ordered K0.5Na0.25Li0.25Si (P2_1/c), temperature: 300, mass of: Na, mass: 39.1; Boltzmann equation in PET-MAD, on a structure that the potential relaxed and DFT didn't, with Na's mass set to 39.1; mean lattice thermal conductivity at 300 K by the Boltzmann equation in a learned potential, with one element's mass changed: 0.72 W/(m K); lattice thermal conductivity in its best direction at 300 K by the Boltzmann equation in a learned potential, with one element's mass changed: 0.79 W/(m K); lattice thermal conductivity in its worst direction at 300 K by the Boltzmann equation in a learned potential, with one element's mass changed: 0.62 W/(m K); ratio of the best direction's lattice thermal conductivity to the worst's at 300 K by the Boltzmann equation in a learned potential, with one element's mass changed: 1.27; mean lattice thermal conductivity with one isotope of each element at 300 K by the Boltzmann equation in a learned potential, with one element's mass changed: 0.72 W/(m K); mean width of the phonons, as a share of their frequency, at 300 K by the Boltzmann equation in a learned potential, with one element's mass changed: 3.50 %
Mn2La2O7 (Fd-3m), temperature: 300, mass of: La, mass: 175.0; Boltzmann equation in PET-OMat, on a structure that the potential relaxed and DFT didn't, with La's mass set to 175; mean lattice thermal conductivity at 300 K by the Boltzmann equation in a learned potential, with one element's mass changed: 4.67 W/(m K); lattice thermal conductivity in its best direction at 300 K by the Boltzmann equation in a learned potential, with one element's mass changed: 4.67 W/(m K); lattice thermal conductivity in its worst direction at 300 K by the Boltzmann equation in a learned potential, with one element's mass changed: 4.67 W/(m K); ratio of the best direction's lattice thermal conductivity to the worst's at 300 K by the Boltzmann equation in a learned potential, with one element's mass changed: 1.00; mean lattice thermal conductivity with one isotope of each element at 300 K by the Boltzmann equation in a learned potential, with one element's mass changed: 4.67 W/(m K); mean width of the phonons, as a share of their frequency, at 300 K by the Boltzmann equation in a learned potential, with one element's mass changed: 2.24 %
Pb2Fe2Si2O9 (Pbam), temperature: 300, mass of: Pb, mass: 30.0; Boltzmann equation in PET-OMat, on a structure that the potential relaxed and DFT didn't, with Pb's mass set to 30; mean lattice thermal conductivity at 300 K by the Boltzmann equation in a learned potential, with one element's mass changed: 2.25 W/(m K); mean lattice thermal conductivity with one isotope of each element at 300 K by the Boltzmann equation in a learned potential, with one element's mass changed: 2.25 W/(m K); mean width of the phonons, as a share of their frequency, at 300 K by the Boltzmann equation in a learned potential, with one element's mass changed: 3.70 %; share of the lattice thermal conductivity that is tunnelling between modes at 300 K by the Boltzmann equation in a learned potential, with one element's mass changed: 28.00 %; share of the heat-carrying phonons' scattering that is by four-phonon collisions at 300 K by the Boltzmann equation in a learned potential, with one element's mass changed: 14.0 %; free path beyond which half of the heat is carried at 300 K by the Boltzmann equation in a learned potential, with one element's mass changed: 9.1 nm
Pt2SeS (P-4m2), temperature: 300, mass of: Se, mass: 32.0; Boltzmann equation in PET-MAD, on a structure that the potential relaxed and DFT didn't, with Se's mass set to 32; mean lattice thermal conductivity at 300 K by the Boltzmann equation in a learned potential, with one element's mass changed: 54.40 W/(m K); lattice thermal conductivity in its best direction at 300 K by the Boltzmann equation in a learned potential, with one element's mass changed: 56.55 W/(m K); lattice thermal conductivity in its worst direction at 300 K by the Boltzmann equation in a learned potential, with one element's mass changed: 50.12 W/(m K); ratio of the best direction's lattice thermal conductivity to the worst's at 300 K by the Boltzmann equation in a learned potential, with one element's mass changed: 1.13; mean lattice thermal conductivity with one isotope of each element at 300 K by the Boltzmann equation in a learned potential, with one element's mass changed: 56.49 W/(m K); mean width of the phonons, as a share of their frequency, at 300 K by the Boltzmann equation in a learned potential, with one element's mass changed: 0.28 %
Be4SiAs2Se3 (I-4m2), temperature: 300, mass of: Be, mass: 28.0; Boltzmann equation in PET-MAD, on a structure that the potential relaxed and DFT didn't, with Be's mass set to 28; mean lattice thermal conductivity at 300 K by the Boltzmann equation in a learned potential, with one element's mass changed: 47.26 W/(m K); lattice thermal conductivity in its best direction at 300 K by the Boltzmann equation in a learned potential, with one element's mass changed: 54.11 W/(m K); lattice thermal conductivity in its worst direction at 300 K by the Boltzmann equation in a learned potential, with one element's mass changed: 33.55 W/(m K); ratio of the best direction's lattice thermal conductivity to the worst's at 300 K by the Boltzmann equation in a learned potential, with one element's mass changed: 1.61; mean lattice thermal conductivity with one isotope of each element at 300 K by the Boltzmann equation in a learned potential, with one element's mass changed: 51.13 W/(m K); mean width of the phonons, as a share of their frequency, at 300 K by the Boltzmann equation in a learned potential, with one element's mass changed: 0.37 %
rhombohedral perovskite lanthanum aluminate, temperature: 300, grain: 20, mass of: Al, mass: 58.9; Boltzmann equation in PET-MAD, on a structure that the potential relaxed and DFT didn't, with Al's mass set to 58.9; mean lattice thermal conductivity at 300 K by the Boltzmann equation in a learned potential, with one element's mass changed: 9.35 W/(m K); lattice thermal conductivity in its best direction at 300 K by the Boltzmann equation in a learned potential, with one element's mass changed: 10.35 W/(m K); lattice thermal conductivity in its worst direction at 300 K by the Boltzmann equation in a learned potential, with one element's mass changed: 8.86 W/(m K); ratio of the best direction's lattice thermal conductivity to the worst's at 300 K by the Boltzmann equation in a learned potential, with one element's mass changed: 1.17; mean lattice thermal conductivity with one isotope of each element at 300 K by the Boltzmann equation in a learned potential, with one element's mass changed: 9.36 W/(m K); mean width of the phonons, as a share of their frequency, at 300 K by the Boltzmann equation in a learned potential, with one element's mass changed: 2.03 %
Cu2BaO4 (I4_1/a), temperature: 300, mass of: Ba, mass: 40.0; Boltzmann equation in PET-MAD, on a structure that the potential relaxed and DFT didn't, with Ba's mass set to 40; mean lattice thermal conductivity at 300 K by the Boltzmann equation in a learned potential, with one element's mass changed: 7.46 W/(m K); lattice thermal conductivity in its best direction at 300 K by the Boltzmann equation in a learned potential, with one element's mass changed: 7.57 W/(m K); lattice thermal conductivity in its worst direction at 300 K by the Boltzmann equation in a learned potential, with one element's mass changed: 7.41 W/(m K); ratio of the best direction's lattice thermal conductivity to the worst's at 300 K by the Boltzmann equation in a learned potential, with one element's mass changed: 1.02; mean lattice thermal conductivity with one isotope of each element at 300 K by the Boltzmann equation in a learned potential, with one element's mass changed: 7.50 W/(m K); mean width of the phonons, as a share of their frequency, at 300 K by the Boltzmann equation in a learned potential, with one element's mass changed: 1.85 %
ZnMgSiO4 (Imma), temperature: 300, grain: 20, mass of: Zn, mass: 24.3; Boltzmann equation in PET-MAD, on a structure that the potential relaxed and DFT didn't, with Zn's mass set to 24.3; mean lattice thermal conductivity at 300 K by the Boltzmann equation in a learned potential, with one element's mass changed: 18.35 W/(m K); lattice thermal conductivity in its best direction at 300 K by the Boltzmann equation in a learned potential, with one element's mass changed: 18.88 W/(m K); lattice thermal conductivity in its worst direction at 300 K by the Boltzmann equation in a learned potential, with one element's mass changed: 17.49 W/(m K); ratio of the best direction's lattice thermal conductivity to the worst's at 300 K by the Boltzmann equation in a learned potential, with one element's mass changed: 1.08; mean lattice thermal conductivity with one isotope of each element at 300 K by the Boltzmann equation in a learned potential, with one element's mass changed: 18.67 W/(m K); mean width of the phonons, as a share of their frequency, at 300 K by the Boltzmann equation in a learned potential, with one element's mass changed: 1.42 %